Formula; Space group; Case; Method; Remark; Result
N in place of O in a stack of (010) monoclinic HfO₂ between (110) W electrodes; -; at interface 1, 1.5 Å away from the last atomic plane of the electrode, bonded to 1×Hf and 2×W, 9.4×10¹³ cm⁻²; PBEsol; "one site in one model; the defect moves or rebonds away from this site; includes a wider rearrangement of the stack; not checked against measurements"; formation energy with the electron reservoir at the electrode Fermi level and N₂ and O₂ molecules as the atomic reservoirs 1.79 eV
Σ85 (920)[001] symmetric tilt grain boundary in fcc Al; -; -; PBEsol; not checked against measurements; separation work 1.77 J/m2
MoF₆(a) → MoF₅(a) + F(a) on the Mo(110) facet; -; -; optB88-vdW//rev-vdW-DF2; "the same calculation in rev-vdW-DF2 missed its lab check; an adsorbed state has a lower form, perhaps behind a barrier; the saddle is mainly another motion than the bond's breaking"; E_TS − E_IS, with the adsorbed reactant as initial state 0.61 eV
vacuum-separated ZrO₂ (001) slab containing 6 cation planes and constructed from the tetragonal structure (space group P42/nmc); -; indices based on a 3.6 × 3.6 × 5.2 Å unit cell, -3% in-plane biaxial strain, no adsorbates; r²SCAN+rVV10; not checked against measurements; "surface energy σ (mean of both faces, relative to the equally strained crystal) 1.58 J/m2; E − E_bulk(monoclinic P21/c, unstrained) 576.5 meV per cation; excess energy of the equally strained parent bulk over the zero-strain bulk monoclinic polymorph (P21/c) 177.3 meV per cation; magnitude of the vacuum-level step across the film 0.00 eV"
the aqueous cleavage of the Al-O bond of AlF2(H2O)-OAl(OH)2(H2O) (a cluster model of Al2O3) by F⁻; -; 3 further explicit waters, etchant at 1 mol/L, a path on which the metal first binds the new group; LC-ωPBE-D3(BJ)/SMD//B3LYP-D4; "this method missed its lab check; includes the metal's uptake of water; the metal may hold too few waters; forms with a further bridge, which can be much lower, were left out"; "free energy of the pre-reaction complex with respect to the isolated reactants at 25 °C -8.4 kJ mol⁻¹; Gibbs free energy of the first transition state (Al-F bond formation and H transfer) relative to the separated reactants at 25 °C 20.7 kJ mol⁻¹; ΔG(INT) relative to isolated reactants (bond unbroken, new metal-bound group other than H₂O, T = 25 °C) -45.0 kJ mol⁻¹; Gibbs energy at 25 °C of the second transition state, where the aluminum–oxygen bond breaks, referenced to infinitely separated reactants -6.2 kJ mol⁻¹; free energy of the product complex with respect to the isolated reactants at 25 °C -23.7 kJ mol⁻¹"
(101) surface of α-cristobalite SiO₂ with a single-silanol density of 4.9 nm⁻²; -; "N atom (in C3H9AlNO; bonded to 2 H and Al; accepting an H bond from O) of the adsorbed product of the step O-AlMe(OiPr)* + NH3 → O-Al(NH2)(OiPr)* + CH4 (earlier: AlMe2(OiPr) monomer binds at O-H and loses Me as CH4), θ = 0.61 nm⁻²"; PBEsol ΔSCF on r²SCAN+rVV10 geometries; "its lab check passed, but had no case like this; the product may have lower forms"; BE(N 1s) relative to E_vac of the surface prior to adsorption (single-line experimental calibration) 404.07 eV
a-Si₃N₄ with 4.3 NH₂/nm² and 4.3 NH/nm²; -; "surface N atom (bonded to H and Si, and to C of the adsorbate; 0.3 Å below the adsorbate-free surface's top heavy atom) beside reacted RuCpEt(CO)2 (inserted into a surface Si-N bond), θ = 0.86 nm⁻²"; PBEsol ΔSCF on r²SCAN+rVV10 geometries; "its lab check passed, but had no case like this; one small patch, and a learned potential made the glass; the surface is metastable, as it has a lower form; other products may be lower"; "BE(N 1s) relative to E_vac of the surface prior to adsorption (single-line experimental calibration) 402.61 eV; N 1s relative binding energy (substrate line set to zero) 1.45 eV"
amorphous In-Zn oxide (In:Zn = 1:5); -; "Zn atom (with a share of the trapped electrons; neighbours O at 1.90 and 2.08 Å; nearest metal Zn at 2.73 Å; 2.59 Å from the defect) at an O vacancy holding one H (charge -1; as H on metal; the missing O was bonded to 4 Zn; nearest metals Zn at 1.8 Å, Zn at 1.9 Å, Zn at 2.4 Å, Zn at 2.6 Å and Zn at 3.2 Å)"; LAK ΔSCF on r²SCAN geometries; "not checked against measurements; a learned potential made the glass; it may ionize in a larger cell; metals trap two of the electrons, and in HSE06 such forms are almost never as stable as charge +1; without the cell's charged background, about 0.2 eV higher per unit of positive charge"; E_B(Zn 2p) − ⟨E_B(Zn 2p, defect-free film)⟩ -0.24 eV
gas-phase dissociative ionization e⁻ + Zn(OMe) → Zn + OCH3⁺ (rearranged) + 2 e⁻; -; -; ωB97M-V//ωB97X-D3(BJ); not checked against measurements; E_th (thermochemical, 0 K) 8.24 eV
V_O+H complex in a-InGaO with In:Ga = 1:2; -; averaged over sites; DD-PBE0; "a learned potential made the glass; not checked against measurements; some of its traps are shallow in r2SCAN, and may ionise in a larger cell"; "E_CBM - E(1+/1-) -0.12 eV; E_CBM − ε(+1/-1), with any energy-lowering hop made in each charge state -0.22 eV"
non-defect Ga-O bond near the interface of a-InGaZnO₄ covered by a-HfO₂; -; 1.4 Å into the amorphous InGaZnO4 from interface 2, total charge 0, reaction: among the atoms of Ga-O + H2, a step that breaks Ga-O and H-H and forms Ga-O, In-H, Zn-O and O-H; HISS; "one path at one site in one model; not checked against measurements"; reaction energy, ΔE -0.18 eV
amorphous In-Zn oxide (In:Zn = 1:1); -; "O atom (of a hydroxyl; neighbours Zn at 2.02 Å (which has 4 O), In at 2.21 Å (6 O), Zn at 2.27 Å (5 O); H at 0.990 Å; 0.99 Å from the defect) at interstitial H (charge +1; as a hydroxyl; nearest metals Zn at 2.4 Å, In at 2.5 Å, Zn at 2.6 Å, In at 2.6 Å and In at 2.7 Å), 1 eV broadening, energy scale calibrated to ZnO's measured peak"; r²SCAN with a full core hole; "such values missed their lab check; a learned potential made the glass"; "O K-edge onset energy (σ = 0.25 Mb) 533.21 eV; spectral centroid E_c of the oxygen K-edge absorption in the range 528 to 548 eV 539.28 eV; O K-edge XAS peak position (1st of 2 peaks) 537.9 eV; energy position of oxygen K-edge XANES peak 2 of 2 540.4 eV"
wurtzite GaN; P6₃mc, no. 186; Ge_Ga-Vac_Ga associate, most stable configuration of each charge state; HSE06; "its two charges lie on unlike sites or axes; not checked against measurements"; "thermodynamic transition level ε(0/-1) relative to the valence band maximum at a hydrostatic volumetric strain of -1.5% 1.508 eV; thermodynamic transition level ε(0/-1) relative to the valence band maximum at a hydrostatic volumetric strain of +1.5% 1.513 eV; thermodynamic transition level ε(0/-1) relative to the valence band maximum under -2% biaxial strain in the (001) plane 1.479 eV; thermodynamic transition level ε(0/-1) relative to the valence band maximum under +2% biaxial strain in the (001) plane 1.410 eV; CTL (0/-1) from the valence band edge at -1% strain, [100] uniaxial loading, most favourable orientation 1.490 eV; CTL (0/-1) from the valence band edge at +1% strain, [100] uniaxial loading, most favourable orientation 1.490 eV"
reaction TiI4* + Si* → TiI3* + SiI* on Si-terminated C54-TiSi2(111) precovered with 8.8 Si per nm²; -; supercell area of 1.36 nm²; harmonic transition-state theory on optB88-vdW//rev-vdW-DF2; "the same calculation in rev-vdW-DF2 missed its lab check on clean surfaces' barriers; may be too fast, as any rise to the separated fragments isn't counted"; "base-10 logarithm of the per-site forward rate constant in s⁻¹ at 200 °C and unit coverages 8.2; base-10 logarithm of the per-site forward rate constant in s⁻¹ at 300 °C and unit coverages 8.9; base-10 logarithm of the per-site forward rate constant in s⁻¹ at 400 °C and unit coverages 9.4"
amorphous In-Ga-Zn oxide (In:Ga:Zn = 5:1:3); -; "O atom (bonded to 3 In; to 3 In and 1 Zn without the defect; 1.38 Å from the defect) at interstitial H (charge -1; as a hydroxyl; nearest metals Zn at 2.4 Å, Ga at 2.5 Å, In at 2.6 Å, In at 2.7 Å and In at 2.8 Å)"; LAK on r²SCAN geometries; "such values missed their lab check; a learned potential made the glass; metals trap two of the electrons, and in HSE06 such forms are almost never as stable as charge +1"; electric quadrupole coupling constant C_Q of the O-17 nucleus -2.19 MHz
hcp Ru(0001) / one sheet of graphene / hcp Ru(0001) junction; -; layers from the bottom up, 13:16:13 surface unit cells, at most 0.5% strain, close-packed rows turned 14° then 14° layer by layer, zigzag rows for the sheet; r²SCAN+rVV10; "an idealized interface; a layer is distorted or partly rebuilt"; "net charge per unit area of the bottom Ru from Bader analysis 1.6 e/nm²; net Bader charge per area of the graphene -3.2 e/nm²; net charge per unit area of the top Ru from Bader analysis 1.6 e/nm²"
pristine Ru(0001); -; inhibitor layer of 1,3-dimethylimidazol-2-ylidene (bound by IMe → C5H7N2* + ½ H2), 1.57 nm² slab cell, inhibitor loading 0.6 molecules/nm²; r²SCAN+rVV10; -; "fraction of the surface shadowed by the molecules' van der Waals spheres 0.19; maximum gap diameter, d_max 9.2 Å; average height of each molecule's highest atom above the surface 5.3 Å"
an extra Al atom in hydrogenated amorphous silicon nitride (SiN:H) with 20% H; -; Fermi level at mid-gap; r2SCAN; "not checked against measurements; the glass is a bond-switching model; the guest binds to a flaw of the glass in some cells"; thermodynamically stable charge state 1 e
S_ads on free-standing monolayer puckered GeS; -; -; r²SCAN+rVV10; not checked against measurements; binding energy of the free neutral atom to the sheet (positive if bound) 3.00 eV
fluorinated wurtzite ZnO(0001), with 5.6 bridging F per nm²; -; etch step *ZnF2 + *O + HF(g) + H2O(g) → *ZnF2-F + *O-H + H2O(g) (HF splitting its H-F bond over ZnF2 and O, with H2O as the proton's relay), 1.08 nm² cell; rev-vdW-DF2//r²SCAN+rVV10; "not checked against measurements; a higher saddle may lie on the way; other bonds change too; the barrier may be largely the molecule's release from another site; the polar slab has an unscreened field; the product isn't quite the equation's"; reverse barrier height referenced to the adsorbed products 0.93 eV
TiAl; P4/mmm, no. 123; aluminum atoms randomly occupying titanium lattice sites, 11.8 defects per 100 lattice sites, i.e. 24% of the Ti sublattice; PBEsol; -; "typical nearest-neighbour Ti–Ti separation 2.79 Å; typical interatomic distance from titanium to the closest aluminum atom 2.73 Å; typical nearest-neighbour Al–Al separation 2.76 Å"
a-In–Ga–Zn–O with cation ratio In:Ga:Zn = 4:1:1; -; "Ga atom (bonded to 5 O; 3.18 Å from the defect) at interstitial H (charge +1; as a hydroxyl; nearest metals Ga at 2.4 Å, In at 2.6 Å, In at 2.6 Å, In at 2.9 Å and Ga at 3.2 Å)"; r2SCAN; "such values missed their lab check; a learned potential made the glass"; "C_Q(⁷¹Ga) -10.4 MHz; quadrupolar asymmetry parameter η_Q 0.39"
gas-phase reaction Nb(CH3O)5 → Nb(CH3O)4 + CH3O; -; -; CCSD(T)//PBE0-D3(BJ); not checked against measurements; reaction enthalpy at 298 K 388.0 kJ mol⁻¹
gas-phase reaction FeI(CO)⁻ → FeI⁻ + CO; -; -; ωB97M-V//ωB97X-D3(BJ); "not checked against measurements; spin-contaminated"; fragmentation energy at 0 K 1.26 eV